alpha-Al2O3 (R-3c), Zr on Al's site, charge 0, spin 1/2, about C1 symmetry by r2SCAN on HSE06 geometries -> net spin on all the Al atoms 0.03 electrons, net spin on all the O atoms 0.27 electrons, net spin on all the Zr atoms 0.70 electrons
bare (100) face of TiN, reaction RuCp2 → C10H9Ru* + H* (by C-H scission, on the surface's metal atoms; RuCp2 = bis(cyclopentadienyl)ruthenium) at a full inhibitor layer of 3-hexyne (bound by hexyne → C6H9* + ½ H2; 2.8 per nm²), 1.78 nm² supercell, gas pressure 10 Pa by transition-state theory on r2SCAN+rVV10 (remark: not checked against measurements; a higher saddle may lie on the way; an unconfirmed saddle; assumes that the H is carried off; its electronic state is in doubt; with estimated vibrations) -> log10 of the net rate per site in s⁻¹, ignoring competing reactions (150 °C) -25.2, log10 of the net rate per site in s⁻¹, ignoring competing reactions (250 °C) -20.3, log10 of the net rate per site in s⁻¹, ignoring competing reactions (350 °C) -17.0
S at the Σ9 (221)[1-10] symmetric tilt grain boundary in fcc Cu, one solute atom per 0.77 nm² by r²SCAN (remark: not checked against measurements) -> free-surface segregation energy from a substitutional site in bulk Cu (negative if bound) (solute left where the cleavage finds it) -2.21 eV
wurtzite-structure GaN containing 8.33 at.% lithium and 8.33 at.% phosphorus relative to total cations, fully relaxed, single Ga40Li4P4N48 SQS by r2SCAN+rVV10 (remark: this method missed its lab check) -> optical permittivity perpendicular to c 5.38, optical permittivity along c 5.59
amorphous SiO2 with 2.1 OSiMe3 and 2.1 OH per nm², etch step (*O)3Si(OH) + HF(g) → (*O)3SiF + H2O(g) (HF replacing OH), at the Si that starts bonded to O at 1.60, O at 1.61, O at 1.62 and O at 1.65 Å, whose 1.62 Å bond breaks, 1.45 nm² cell by transition-state theory on RPBE//r2SCAN+rVV10 (remark: r2SCAN+rVV10 missed its lab check on barriers; one patch of a glass that a learned potential made; one site of one small amorphous model) -> log10 of the rate of crossing the barrier in s⁻¹ (from the gas at 1 Torr, per free site, 25 °C) -15.5, log10 of the rate of crossing the barrier in s⁻¹ (from the gas at 1 Torr, per free site, 250 °C) -7.9, log10 of the rate of crossing the barrier in s⁻¹ (from the gas at 1 Torr, per free site, 600 °C) -3.9
gas-phase dissociative electron attachment e⁻ + GeMeBr3 → GeMeBr2 + Br⁻ by ωB97M-V//ωB97X-D3(BJ) (remark: not checked against measurements) -> thermochemical threshold energy at 0 K 0.03 eV
t-BaTiO3(001) (space group P4mm) between TiN(001) electrodes in short circuit, 17 cation planes thick, ending in BaO, rock-salt TiN strained to fit the film, abrupt single-domain model by RPBE on r2SCAN+rVV10 geometries (remark: not checked against measurements; the electrode is strained by up to 6.1%; carriers spilled into the film in r2SCAN+rVV10, so barriers and fields reflect a pinned band edge, not the interface) -> out-of-plane electric field in the film (negative if it opposes the polarization) 1.4 MV/cm
Ru(0001) (clean surface), bis(cyclopentadienyl)ruthenium adsorbed on a full inhibitor layer of 3-hexyne (bound by hexyne → C6H9* + ½ H2; 3.2 per nm²), surface cell area 1.57 nm² by transition-state theory on optB88-vdW//r2SCAN+rVV10 (remark: not checked against measurements; with estimated vibrations) -> Arrhenius activation energy of molecular desorption (250 °C) 0.67 eV, log10 of the rate constant of molecular desorption in s⁻¹ (150 °C) 8.3, log10 of the rate constant of molecular desorption in s⁻¹ (250 °C) 9.8, log10 of the rate constant of molecular desorption in s⁻¹ (350 °C) 10.8
amorphous Si3N4 surface with 4.3 NH2 nm⁻² and 4.3 NH nm⁻², reaction N-H* + MoO2(acac)2 → N-MoO2(acac)* + Hacac (MoO2(acac)2 = bis(acetylacetonato)dioxomolybdenum) at a full inhibitor layer of acetic acid (bound by AcOH + NH2* → C2H3O2* + NH3; 4.3 per nm²), 1.16 nm² supercell, gas pressure 10 Pa by transition-state theory on r2SCAN+rVV10 (remark: not checked against measurements; an unconfirmed saddle; its edge-sharing tetrahedra may be unusually reactive; one patch of a glass that a learned potential made; the slab has a lower form; with estimated vibrations) -> Arrhenius activation energy of the reaction from the adsorbed state (250 °C) 1.84 eV, log10 of the prefactor of the reaction from the adsorbed state in s⁻¹ (250 °C) 10.4, log10 of the rate constant of the reaction from the adsorbed state in s⁻¹ (250 °C) -7.3, log10 of the reverse rate constant in s⁻¹ (250 °C) 3.2, log10 of the reaction probability per collision (250 °C) -17.0
slab of Si(110) whose top-layer atoms are each capped with one H, etch step (*Si)(*SiH)2Si(OH) + H2O(g) + NH3(g) → (*Si)(*SiH)Si(OH)2 + *SiH2 + NH3(g) (H2O breaking the Si-Si chain bond, with NH3 as the proton's relay), cell area 1.25 nm² by r2SCAN+rVV10 -> change in the cell's outward dipole (at the transition state, from the surface before the step) 0.52 e Å, Hirshfeld charge of the reacting O atom (at the transition state) -0.30 e, Hirshfeld charge of the reacting N atom (at the transition state) -0.17 e, change in the cell's outward dipole (after the step, with any gaseous product gone, from the surface before the step) 0.19 e Å
HfO2 (P21/c), baddeleyite structure, axes a < b < c, β = 100°, in shear on (011) along [-100], other stresses relaxed by r²SCAN -> lowest phonon frequency (of the zone-centre optical modes, negative if imaginary, at 15.8% shear strain) 1.78 THz
isolated slab with 6 metal-atom layers built from bulk antipolar Pbca Hf0.5Zr0.5O2 in the (100) orientation, Miller indices referred to a 10.0 × 5.2 × 5.1 Å cell, alternating Hf and Zr planes, 1 O replaced by NH per 27 Å² cell on each surface by r2SCAN+rVV10 (remark: not checked against measurements) -> mean cation Bader charge in cation layer 1 (counted from the surface, mean of both faces) 2.56 e, mean cation Bader charge in cation layer 2 (counted from the surface, mean of both faces) 2.66 e, mean cation Bader charge in cation layer 3 (counted from the surface, mean of both faces) 2.67 e